Calculated properties

B4P2AsSb [Pmm2], at 15 GPa by PET-OMAD-S (machine-learned potential) => lattice thermal conductivity at 300 K, averaged over x, y and z 196.9 W m⁻¹ K⁻¹, mean κ_lat of the monoisotopic crystal at T = 300 K 223.1 W m⁻¹ K⁻¹